DFT results

Crystal & Case & Functional & Remark & ⁵³Cr quadrupolar coupling constant C_Q [MHz] \\
\hline
diamond cubic Si & chromium interstitial defect next to substitutional gallium, charge 0, spin 5/2, about C3v symmetry, nucleus: Cr with 9 Si at 2.50 to 2.76 Å and 1 Ga at 2.51 Å, part of the defect and with the most spin & DD-PBE0 on HSE06 geometries & not checked against measurements & 2.71 \\